At the r2SCAN+U level, AgNiAuF6 (P-31c) shows a F c-axis RMS displacement at 298 K of 0.155 Å and a 298 K rms displacement ⟨u_⊥c²⟩^(1/2) of fluorine atoms of 0.138 Å.
At the r²SCAN level, BaBr<sub>2</sub>·2H<sub>2</sub>O (C2/c, no. 15) shows a H a-axis RMS displacement at 298 K of 0.195 Å, a root-mean-square displacement of hydrogen atoms along b at 298 K of 0.202 Å, a H c-axis RMS displacement at 298 K of 0.216 Å, a Br a-axis RMS displacement at 298 K of 0.135 Å, a root-mean-square displacement of bromine atoms along b at 298 K of 0.139 Å and a Br c-axis RMS displacement at 298 K of 0.162 Å.
At the r²SCAN level, urusovite CuAlO(AsO<sub>4</sub>) shows an As a-axis RMS displacement at 298 K of 0.070 Å, a root-mean-square displacement of arsenic atoms along b at 298 K of 0.069 Å, an As c-axis RMS displacement at 298 K of 0.082 Å, an O a-axis RMS displacement at 298 K of 0.102 Å, a root-mean-square displacement of oxygen atoms along b at 298 K of 0.089 Å and an O c-axis RMS displacement at 298 K of 0.100 Å.
According to r²SCAN, Mn2GeSe4 (Pnma) has a Mn a-axis RMS displacement at 298 K of 0.125 Å, a root-mean-square displacement of manganese atoms along b at 298 K of 0.127 Å, a Mn c-axis RMS displacement at 298 K of 0.121 Å, a Ge a-axis RMS displacement at 298 K of 0.102 Å, a root-mean-square displacement of germanium atoms along b at 298 K of 0.104 Å and a Ge c-axis RMS displacement at 298 K of 0.085 Å.
At the r2SCAN+U level, Ca3MgMnO6 (R-3c) shows an O c-axis RMS displacement at 298 K of 0.072 Å and a 298 K rms displacement ⟨u_⊥c²⟩^(1/2) of oxygen atoms of 0.080 Å.
At the r²SCAN level, ordered Sr<sub>0.2</sub>Ca<sub>0.8</sub>O (C2/m, no. 12) shows an O a-axis RMS displacement at 298 K of 0.079 Å, a root-mean-square displacement of oxygen atoms along b at 298 K of 0.079 Å and an O c-axis RMS displacement at 298 K of 0.080 Å.
According to r2SCAN+U, BaBi3Fe3TiO12 (R3) has a Ba c-axis RMS displacement at 298 K of 0.079 Å, a 298 K rms displacement ⟨u_⊥c²⟩^(1/2) of barium atoms of 0.074 Å, a Bi c-axis RMS displacement at 298 K of 0.072 Å, a 298 K rms displacement ⟨u_⊥c²⟩^(1/2) of bismuth atoms of 0.094 Å, a Fe c-axis RMS displacement at 298 K of 0.072 Å and a 298 K rms displacement ⟨u_⊥c²⟩^(1/2) of iron atoms of 0.074 Å.
At the r²SCAN level, Ca<sub>3</sub>Al<sub>2</sub>P<sub>4</sub> (C2/c, no. 15) shows a P a-axis RMS displacement at 298 K of 0.084 Å, a root-mean-square displacement of phosphorus atoms along b at 298 K of 0.079 Å and a P c-axis RMS displacement at 298 K of 0.097 Å.
According to r²SCAN, alpha-MoSi<sub>2</sub> has a Mo c-axis RMS displacement at 298 K of 0.043 Å, a 298 K rms displacement ⟨u_⊥c²⟩^(1/2) of molybdenum atoms of 0.044 Å, a Si c-axis RMS displacement at 298 K of 0.055 Å and a 298 K rms displacement ⟨u_⊥c²⟩^(1/2) of silicon atoms of 0.062 Å.
At the r²SCAN level, K<sub>2</sub>LiCoH<sub>6</sub> (P-3m1, no. 164) shows a H c-axis RMS displacement at 298 K of 0.172 Å and a 298 K rms displacement ⟨u_⊥c²⟩^(1/2) of hydrogen atoms of 0.176 Å.
At the r²SCAN level, CdGaON (Pca2<sub>1</sub>, no. 29) shows an O a-axis RMS displacement at 298 K of 0.089 Å, a root-mean-square displacement of oxygen atoms along b at 298 K of 0.074 Å, an O c-axis RMS displacement at 298 K of 0.099 Å, a N a-axis RMS displacement at 298 K of 0.070 Å, a root-mean-square displacement of nitrogen atoms along b at 298 K of 0.079 Å and a N c-axis RMS displacement at 298 K of 0.070 Å.
According to r²SCAN, Lu<sub>2</sub>O<sub>2</sub>(O<sub>2</sub>) (C2/m, no. 12) has a Lu a-axis RMS displacement at 298 K of 0.059 Å, a root-mean-square displacement of lutetium atoms along b at 298 K of 0.059 Å, a Lu c-axis RMS displacement at 298 K of 0.059 Å, an O a-axis RMS displacement at 298 K of 0.067 Å, a root-mean-square displacement of oxygen atoms along b at 298 K of 0.075 Å and an O c-axis RMS displacement at 298 K of 0.072 Å.
According to r²SCAN, Zn<sub>3</sub>InAlO<sub>6</sub> (R3m, no. 160) has a Zn c-axis RMS displacement at 298 K of 0.077 Å, a 298 K rms displacement ⟨u_⊥c²⟩^(1/2) of zinc atoms of 0.081 Å, an In c-axis RMS displacement at 298 K of 0.080 Å, a 298 K rms displacement ⟨u_⊥c²⟩^(1/2) of indium atoms of 0.061 Å, an Al c-axis RMS displacement at 298 K of 0.067 Å and a 298 K rms displacement ⟨u_⊥c²⟩^(1/2) of aluminum atoms of 0.064 Å.
At the r²SCAN level, CaPtIn<sub>2</sub> (Cmcm, no. 63) shows an In a-axis RMS displacement at 298 K of 0.091 Å, a root-mean-square displacement of indium atoms along b at 298 K of 0.098 Å and an In c-axis RMS displacement at 298 K of 0.085 Å.